First-principles data

| crystal | system | theory | remark | result |
|---|---|---|---|---|
| clean (0001) surface of ruthenium | band of the umbrella of CH3 bonded to three Ru (2 modes per cell) at the reacting site before the step AlMe2* → AlMe* + Me* (earlier: AlMe3 monomer dissociates at its bond to Me), slab model with a cell area of 1.0 nm² | PBEsol | not checked against measurements; one Me had left the Al atom beforehand, which the equation doesn't show; other bonds also changed, which the equation doesn't show | infrared intensity (per cell, field normal to the surface) 29 km/mol |
| amorphous HfO2 between Ti3AlC(001) electrodes | C atom (bonded to 6 Ti at 2.07 to 2.12 Å; 2.9 Å from the defect's centre; 2.0 Å into the electrode from the electrode's outer plane) at interstitial H (4.0 Å into the electrode from the electrode's outer plane) in a stack | r2SCAN ΔSCF | atoms' shifts narrowly missed their lab check; one small model of the interface; the stack's own moments are left out | core-level C 1s binding-energy shift (relative to the same atom without the defect) 0.03 eV |
| O vacancy with 2 N in place of 2 O beside it near the interface of amorphous Al2O3 on ZnO(11-20) | z = 0.5 Å into amorphous Al2O3, with z = 0 at interface 1 | HISS | one site in one model; shallow levels aren't counted; a nearby site is lower; a lower state of another sort isn't counted | stable charge with the Fermi level at the VBM of ZnO 2 e; stable charge with the Fermi level at the CBM of ZnO 0.00 e |
| interstitial O near the interface of SiO2 on Si0.5Ge0.5(001) strained to Si | 3.7 Å from interface 2 on the a-SiO2 side, q = 0: 1 O + 1 Si neighbours, q = -2: 2 Si neighbours | HSE06 | one site in one model; its depth differs with its charge; this method missed its lab check | isotropic O-17 hyperfine coupling of the atom with the most spin (charge state -1) -48.6 MHz |
| clean α-Al2O3(0001) surface | etch step Br2(g) → Br (on 1 Al) + Br (on 1 O), with the surface's O-Al formed (Br2 breaking its Br-Br bond), lateral cell size: 1.37 nm² | r2SCAN+rVV10 | not checked against measurements | activation barrier (from the adsorbed state) 0.42 eV; transition-state energy (relative to the separated reactants) -0.36 eV; reverse barrier (from the adsorbed state) 0.41 eV |
| added Ni atom in a-Ta2O5 | electron chemical potential at midgap | DD-PBE0 on r2SCAN geometries | not checked against measurements; a learned potential made the glass | most stable charge state 2 e |
| TiN(100) surface without adsorbates | reaction SiMe3(NHSiMe3) → SiMe3* + NHSiMe3* (dissociative adsorption), 1.16 nm² simulation cell | r2SCAN+rVV10 | crowded by its periodic images; its electronic state is in doubt | Si-N distance at the transition state (a bond that the reaction breaks) 2.59 Å; lower bound on the transition state's imaginary frequency 35 cm-1 |
| Hf0.5Zr0.5O2/SiO2 on Si(001) | Zr atom (bonded to 6 O at 2.01 to 2.34 Å; 2.2 Å from the defect's centre; 3.1 Å into the amorphous Hf0.5Zr0.5O2 from the SiO2/Hf0.5Zr0.5O2 interface nearest the channel's lower face) at an O vacancy (charge 0; 0.9 Å into the amorphous Hf0.5Zr0.5O2 from the SiO2/Hf0.5Zr0.5O2 interface nearest the channel's lower face) in a stack | PBEsol ΔSCF on HSE06 geometries | atoms' shifts narrowly missed their lab check; one small model of the interface; a final state kept from drawing electrons into an empty level | core-level Zr 3d binding-energy shift (relative to the mean line inside the amorphous Hf0.5Zr0.5O2 without the defect) -0.08 eV; initial-state part of the Zr 3d shift (relative to the mean line inside the amorphous Hf0.5Zr0.5O2 without the defect) 0.27 eV; final-state (screening) part of the Zr 3d shift (relative to the mean line inside the amorphous Hf0.5Zr0.5O2 without the defect) -0.35 eV |
| a-GaZnO (Ga:Zn = 1:1) | Ga atom (neighbours O at 1.86, 1.86, 1.88 and 2.04 Å; H at 1.77 Å; nearest metal Ga at 2.79 Å; 1.77 Å from the defect) at an O vacancy holding two H (charge +2; as one H on metal and a hydroxyl; the missing O was bonded to 2 Ga and 1 Zn; nearest metals Ga at 1.7 Å, Ga at 1.9 Å, Zn at 2.3 Å, Zn at 2.7 Å and Ga at 3.4 Å) | HSE06 on r2SCAN geometries | such values missed their lab check; a learned potential made the glass | quadrupole coupling C_Q of ⁷¹Ga 13.9 MHz; field-gradient asymmetry η 0.84 |
| reaction Pt(CH3)3Cp(g) + 8 H2O(g) → Pt(s) + 8 CO(g) + 15 H2(g) | - | ωB97M-V with measured sublimation enthalpies | this method missed its lab check | reaction enthalpy at 298 K 8.52 eV |
| diffusion of the pair of substitutional S and a vacancy on Cu sites along the coincidence interface of Al-terminated θ-CuAl2(001) with TiN(001) | 1:4 heterointerface supercell, azimuthal angle 0°, misfit strain of 0.3% and 0.3% accommodated in TiN | PBEsol | the same calculation in r2SCAN missed its lab check; an idealized interface; a path might leave an antisite behind; a lower path may exist | migration barrier (along [010]) 1.80 eV; migration barrier (along [-100]) 1.80 eV |
| cleavage of the Si–N bond of the silicon nitride cluster model Si(NHSiH3)2(NH2)-NHSiH3 by HF in aqueous solution | 3 additional explicit water molecules, 1 M etchant, associative mechanism | LC-ωPBE-D3(BJ)/SMD//B3LYP-D4 | this method missed its lab check; probably overstates the barrier, as another protonated group would leave first; ωB97M-V's Si-N barriers are far below those from measured etch rates | log10 of the Eyring rate per bond in s⁻¹ (25 °C, 1 mol/L of etchant) 0.7 |